DFT results

An O atom (bonded to 1 In, 1 Ga and 2 Zn; 3.61 Å from the defect) at interstitial H (charge -1; as a hydroxyl; nearest metals Zn at 2.6 Å, Zn at 2.6 Å, Ga at 2.6 Å, Ga at 2.6 Å and In at 2.9 Å) in amorphous In-Ga-Zn oxide (In:Ga:Zn = 1:1:2) was studied in DFT-r2SCAN (remark: not checked against measurements; a learned potential made the glass; metals trap two of the electrons, and in HSE06 such forms are almost never as stable as charge +1; includes a lasting rearrangement of the glass; without the cell's charged background, about 0.2 eV higher per unit of positive charge; with the core hole its sign may differ), where its initial-state contribution to the O 1s binding energy shift from the average over O atoms in the defect-free film equals -0.02 eV and its change in the atom's initial-state O 1s binding energy on introducing the defect equals -0.15 eV.

Within DFT-r2SCAN, the jump of one host Si atom into a neighboring Si vacancy in Mo3Si (Pm-3n) (4.23 Å jump with fractional vector 0.5, 0.5, 0.5) (remark: not checked against measurements) is found to have an activation barrier for the jump of 7.20 eV.

Within PBEsol on r2SCAN+rVV10 geometries, a perovskite cell of 8 SrTiO3 units with 2 of its titanium atoms replaced by hafnium (one SQS supercell, zero stress, Cc symmetry, a_pc ≤ b_pc ≤ c_pc) (remark: this method missed its lab check; functionals give different space groups) is found to have a clamped-ion permittivity ε_∞,a of 5.65, a b-axis optical permittivity of 5.65 and an optical dielectric constant along the c axis of 5.36.

Al(CH3)2F* on Mo(111) was studied in r2SCAN+rVV10//rev-vdW-DF2 (remark: the same calculation in rev-vdW-DF2 missed its lab check), where its adsorption energy (negative values indicate binding) equals -3.58 eV and its formation energy relative to Al(s), CH4(g), HF(g) and H2(g) equals -3.57 eV.

Within transition-state theory on optB88-vdW//r2SCAN+rVV10, tricarbonyl(trimethylenemethane)ruthenium adsorbed on a full inhibitor layer of butyl(dimethylamino)dimethylsilane (bound by SiMe2(nBu)(NMe2) + H* → SiC6H15* + C2H7N; 2.1 per nm²), less one molecule per cell, on amorphous SiO2 with 4.1 OH per 100 Å² of surface (surface cell area 1.45 nm², p = 10 Pa) (remark: not checked against measurements; one patch of a glass that a learned potential made; the slab has a lower form; with estimated vibrations) is found to have a base-10 logarithm of the equilibrium fractional coverage of the intact adsorbate at 250 °C, without reactions of -6.0.

Within DFT-r2SCAN, an O atom (bonded to 2 Ga and 1 Zn; 2.19 Å from the defect) at interstitial H (charge -1; as a hydroxyl; nearest metals Ga at 2.4 Å, Ga at 2.5 Å, Zn at 2.8 Å, Ga at 2.9 Å and Ga at 3.1 Å) in glassy InGaZnO4 (remark: such values missed their lab check; a learned potential made the glass; metals trap two of the electrons, and in HSE06 such forms are almost never as stable as charge +1) is found to have a C_Q (e²qQ/h) of ¹⁷O of 5.49 MHz and an EFG tensor asymmetry of 0.43.

interstitial Cu in amorphous ZnSnO3 (charge state +2, averaged over the lowest-energy site in each cell) was studied in DFT-r2SCAN (remark: a learned potential made the glass), where its net Bader charge of Cu equals 1.17 e and its total spin magnetic moment equals 1 μ_B.

Within harmonic transition-state theory on optB88-vdW//rev-vdW-DF2, cyclo[CCH(O)CH2CH2CHCH](ads) + O(ads) → cyclo[CCH(O)CH2CHCHCH](ads) + OH(ads) on Ru(10-11) (remark: the same calculation in rev-vdW-DF2 missed its lab check on barriers) is found to have a lg(k_f/s⁻¹) at 200 °C, site-normalised, unit coverages of -1.1, a lg(k_f/s⁻¹) at 300 °C, site-normalised, unit coverages of 1.5, a lg(k_f/s⁻¹) at 400 °C, site-normalised, unit coverages of 3.2 and a log10 of the reverse reaction rate per site in s⁻¹ at unit coverages and 300 °C of 2.5.

Si vacancy in MoSi2 (I4/mmm) was studied in PBEsol + defect scattering theory (remark: not checked against measurements; only the initial slope, as a whole at.% may add far less; may not be converged with the cell's size), where its average residual resistivity per at.% over crystal directions, dilute limit equals 174 μΩ cm per at.%.

Within DFT-PBEsol, P randomly substituted for Rh in Rh (metallic rhodium) (Fm-3m) (N_defects/N_sites = 2.9/100) is found to have a minimum P–P nearest-neighbor distance of 3.20 angstrom, a shortest P–Rh distance of 2.32 angstrom and a minimum Rh–Rh nearest-neighbor distance of 2.55 angstrom.

the aqueous cleavage of the Si-Ge bond of Si(GeH3)2(OH)-GeH3 (a cluster model of SiGe) by HF2⁻ (3 further explicit waters, etchant at 1 mol/L, associative path) was studied in PBE0-D3(BJ)/SMD//B3LYP-D4 (remark: this method missed its lab check; a structure keeps a stray imaginary mode), where its G(INT2) − G(separated reactants) at 25 °C (bond broken, new group on the center) equals 49.1 kJ/mol.

A substitutional P impurity at the O site (PO) in monoclinic hafnium dioxide (P21/c) (3-coordinate O site, mean O–Hf bond length 2.08 Å, spin-only moments 1 μB (charge +2) and 0 μB (charge +1), charge +1 in a higher-lying local minimum) was studied in HISS (remark: it has rearranged away from the named sites; one charge is never the lowest (negative U); the host also self-traps holes; from an extrapolated curve; such barriers missed their lab check, and real ones can be far lower), where its height of the crossing point above the initial-state minimum in the configuration coordinate diagram, hole capture at q = +1 equals 1.29 eV.

single Re adatom on a free-standing pristine 1T-HfS2 monolayer was studied in r2SCAN+rVV10 (remark: this method missed its lab check; may not be converged; a second code binds it more weakly), where its adsorption energy at the most stable site, relative to the isolated atom (positive = bound) equals 3.84 eV and its energy at the penetration transition state, referenced to the free atom equals -1.94 eV.

Within transition-state theory on rev-vdW-DF2//r2SCAN+rVV10, MoO2Cl2 adsorbed on hydroxylated wurtzite ZnO(0001), with 5.6 bridging OH per nm² (1.08 nm² cell, gas at 10 Pa) (remark: not checked against measurements; includes a rearrangement of the surface; the polar slab has an unscreened field) is found to have a base-10 logarithm of the equilibrium fractional coverage of the intact adsorbate at 250 °C, without reactions of 0.0.

an isolated neutral Fe–Se atom pair (unrestricted formalism, lowest electronic state obtained) was studied in scalar-relativistic ωB97M-V (remark: unlike r2SCAN's), where its net number of unpaired electrons at 0.4 Å equals 0.00, its net number of unpaired electrons at 0.45 Å equals 0.00, its net number of unpaired electrons at 1.3 Å equals 2, its net number of unpaired electrons at 1.4 Å equals 2 and its net number of unpaired electrons at 1.5 Å equals 2.

An interstitial Ru atom (Ru_i) in wurtzite gallium(III) nitride was studied in DD-RSH-CAM (remark: a lower state may be missing; a charge may not be stable; this method missed its lab check on levels), where its full width at half maximum of the emission band at 300 K for hole capture at charge +1 equals 0.64 eV.

Within rev-vdW-DF2, MnP-type palladium monosilicide (remark: not checked against measurements; counts from a falsely ferromagnetic state of an element) is found to have a harmonic formation free energy at 200 °C of -0.529 eV/atom, a harmonic formation free energy at 300 °C of -0.531 eV/atom and a harmonic formation free energy at 400 °C of -0.533 eV/atom.

Within B3LYP-D4/C-PCM, TS2 for Si–N bond cleavage in Si(NH2)2F–NHSiH3 (silicon nitride cluster model) by OH⁻ in water (4 further explicit waters, etchant at 1 mol/L, associative path; at this point: H transfer) is found to have a Si–N(leaving group) distance of 1.932 angstrom and an absolute value of the imaginary frequency of 996 1/cm.

an isolated neutral V–Hg atom pair (lowest-energy electronic state found) was studied in scalar-relativistic r2SCAN, where its highest occupied orbital eigenvalue ε_H at 1.3 Å equals -4.59 eV, its highest occupied orbital eigenvalue ε_H at 1.4 Å equals -4.20 eV, its highest occupied orbital eigenvalue ε_H at 1.5 Å equals -3.99 eV, its highest occupied orbital eigenvalue ε_H at 1.6 Å equals -3.92 eV, its highest occupied orbital eigenvalue ε_H at 1.8 Å equals -3.49 eV and its highest occupied orbital eigenvalue ε_H at 2 Å equals -3.27 eV.

Within r2SCAN+rVV10, phenol adsorbed on Si(100)-(2×1), with one Cl on each dimer atom (molecular adsorbate, areal density 0.85 nm⁻²) is found to have a net atoms-in-molecules (Bader) charge on the adsorbate of 0.02 e and a vacuum energy level shift on adsorption of 0.04 eV.

MoO2Cl2 adsorbed on a full inhibitor layer of aniline (bound by aniline → C6H6N* + H*; 4.5 per nm²) on clean C54-TiSi2(001) (surface cell area 1.57 nm², p = 10 Pa) was studied in transition-state theory on r2SCAN+rVV10 (remark: not checked against measurements; it binds more strongly between the inhibitors; rates may be too high at low temperature; the slab has a lower form; with estimated vibrations), where its base-10 logarithm of the equilibrium fractional coverage of the intact adsorbate at 400 °C, without reactions equals -10.6.

A Zn atom (neighbours O at 1.90, 1.93 and 1.94 Å; nearest metal Ga at 2.82 Å; 2.62 Å from the defect) at an O vacancy (charge +1; the missing O was bonded to 2 Ga and 1 Zn; nearest metals Ga at 1.8 Å, Ga at 1.9 Å, Zn at 2.6 Å, Ga at 3.5 Å and Ga at 3.8 Å) in gallium zinc oxide (amorphous, 1 Ga per 1 Zn) was studied in DFT-r2SCAN (remark: a learned potential made the glass; this form is never the stable one in HSE06), where its atomic s spin population ρ_s in the PAW sphere equals -0.001 electrons, its atomic p spin population (PAW sphere) equals 0.000 electrons and its atomic d spin population ρ_d within the PAW radius equals 0.003 electrons.

the reaction Ni(tmeda)Cl* + Al(CH3)3Cl* → Ni(tmeda)(CH3)Cl* + Al(CH3)2Cl* on Al/Ni-terminated NiAl(110) (tmeda: tetramethylethylenediamine) was studied in harmonic transition-state theory on rev-vdW-DF2 (remark: this method missed its lab check on barriers; the barrier may be far too high, as the path may not begin at the reactant's lowest pose; only an estimate, as no saddle converged; further bonds break past the saddle), where its lg(k_f/s⁻¹) at 200 °C, site-normalised, unit coverages equals -13.4, its lg(k_f/s⁻¹) at 300 °C, site-normalised, unit coverages equals -8.8 and its lg(k_f/s⁻¹) at 400 °C, site-normalised, unit coverages equals -5.5.

Within r2SCAN-D4//ωB97X-D3(BJ), gaseous VF3 (name: vanadium trifluoride) (remark: not checked against measurements) is found to have an IE_v of 10.02 eV, an adiabatic ionisation energy of 9.64 eV, a vertical first electron affinity of 1.18 eV, an electron affinity (adiabatic) of 1.52 eV and a first VDE of the corresponding monoanion of 2.15 eV.

The reaction MoCl5 → MoCl4* + Cl* at a full inhibitor layer of bis(dimethylamino)dimethylsilane (bound by SiMe2(NMe2)2 → SiC6H17N2* + ½ H2; 1.2 per nm²) on Pt(111) (clean surface) (1.67 nm² surface unit cell) was studied in optB88-vdW//r2SCAN+rVV10 (remark: not checked against measurements; its electronic state is in doubt), where its apparent barrier (transition state vs. separated reactants) equals -2.96 eV, its activation energy from the adsorbed state equals 0.11 eV and its change in transition-state energy on inhibition, inhibited minus uninhibited, most favourable site on each surface equals -0.61 eV.

the reaction of adsorbed H2 with adsorbed Cl to form adsorbed HCl and adsorbed H on copper (111) was studied in r2SCAN+rVV10//rev-vdW-DF2 (remark: the same calculation in rev-vdW-DF2 missed its lab check), where its E_TS − E_IS, with the reactants adsorbed separately as the initial state equals 1.03 eV.

SiCl4 adsorbed at the bare (110) facet of In0.5Ga0.5As (coverage 0.69 per nm², reacted: split into SiCl3 (on As) and Cl (on Ga), 1 Si-Cl bond opened) was studied in rev-vdW-DF2//r2SCAN+rVV10 (remark: the same calculation in r2SCAN+rVV10 missed its lab check; the alloy is an ordered stand-in; other products may be lower), where its reactive adsorption energy from the gas (negative if exothermic) equals -1.18 eV.

an uncharged 180° domain wall in an NbOI2-type monolayer of NbOI2 (started within a pair of chains, two walls per 4 cells) was studied in DFT-PBEsol (remark: not checked against measurements; the wall may be at a saddle, and functionals differ widely), where its domain-wall energy per unit length (negative when stripes are favoured) equals 0.05 meV/Å, its wall width (from the steepest gradient between rows) equals 3.5 Å and its maximum polar displacement between domain walls normalized to the single-domain value equals 0.97.

Within DFT-PBEsol, O randomly substituted for N in Mo2N (dimolybdenum nitride) (I41/amd) (3.1 defects per 100 lattice sites, i.e. 9% of the N sublattice) (remark: the perfect host distorts too; even the perfect host changes shape in PBEsol, so it may not keep this structure) is found to have a DOS at E_F of 0.60 states/(eV atom).

SiO(a) → O(a) + Si(a) on the TaSi2(10-12) surface terminated by Si was studied in harmonic transition-state theory on RPBE//rev-vdW-DF2 (remark: the surface itself rearranges), where its log10 of the reverse reaction rate per site in s⁻¹ at unit coverages and 300 °C equals 5.3.

Within r2SCAN+rVV10, rutile TiO2 with 1 In for Ti and 1 interstitial H in 8 formula units (lowest arrangement found, stress-free, space group P1) (remark: not checked against measurements) is found to have a calculated band gap of 2.54 eV.

Within r2SCAN-D4//PBE0-D3(BJ), the gas-phase reaction HfF4(PH3) → HfF4 + PH3 (remark: not checked against measurements) is found to have a ΔH_diss(298 K) of the bond of 40.4 kJ/mol.